Calculated properties

We ran GGA-PBEsol on AgBiBr$_{6}$Li$_{2}$ (space group #146) (+3% biaxial strain in the (0001) plane) and found that its lowest optical phonon at the zone centre (negative if imaginary) is 38.04 cm⁻¹, its mean electronic relative permittivity is 5.000, its long-wavelength refractive index (mean over directions) is 2.236 and its birefringence (extraordinary less ordinary index) is -0.010.
When MoSe$_{8}$W$_{3}$ (space group #187) (+1.2% biaxial strain in the (0001) plane) is calculated with r²SCAN+rVV10, the lowest optical phonon at the zone centre (negative if imaginary) is 15.09 cm⁻¹.
We ran GGA-PBEsol on ZnPb5Se6 (space group C2/m) and found that its lowest optical phonon at the zone centre (negative if imaginary) is -60.33 cm⁻¹.
When SiTiV (space group #129) (+1% uniaxial strain along [100]) is calculated with r²SCAN, the lowest optical phonon at the zone centre (negative if imaginary) is 167.8 cm⁻¹.
When Br$_{2}$Ca$_{4}$PSb (space group #10) is calculated with r²SCAN, the lowest optical phonon at the zone centre (negative if imaginary) is 33.73 cm⁻¹.
When AuBO$_{2}$ (space group #12) (on the lattice of AgBO2) is calculated with GGA-PBEsol, the lowest optical phonon at the zone centre (negative if imaginary) is 89.04 cm⁻¹.
We ran HSE06 on CuF$_{6}$Ge (space group #2) (-1.5% biaxial strain in the (001) plane) and found that its lowest optical phonon at the zone centre (negative if imaginary) is 97.98 cm⁻¹.
When Al$_{2}$NP (space group #156) is calculated with PET-MAD-S 1.6 (machine-learned potential), the lowest optical phonon at the zone centre (negative if imaginary) is 93.15 cm⁻¹.
When AlB$_{4}$Mo (space group #191) (-1.6% uniaxial strain along [1-100]) is calculated with HSE06, the lowest optical phonon at the zone centre (negative if imaginary) is 132.4 cm⁻¹.
When Au$_{2}$Cs$_{2}$KP$_{2}$Rb (space group #6) is calculated with GGA-PBEsol, the lowest optical phonon at the zone centre (negative if imaginary) is 34.43 cm⁻¹.
When BeSe$_{2}$Te$_{2}$Zn$_{3}$ (space group #25) (at 3 GPa) is calculated with GGA-PBEsol, the lowest optical phonon at the zone centre (negative if imaginary) is 44.00 cm⁻¹, the mean electronic relative permittivity is 7.921 and the long-wavelength refractive index (mean over directions) is 2.814.
We ran r²SCAN on MgZn4O5 (space group R3m) and found that its lowest optical phonon at the zone centre (negative if imaginary) is 57.53 cm⁻¹, its mean lattice thermal conductivity at 300 K is 33.20 W/(m K), its lattice thermal conductivity across the c axis at 300 K is 37.74 W/(m K) and its mean lattice thermal conductivity at 300 K with a single isotope of each element is 36.17 W/(m K).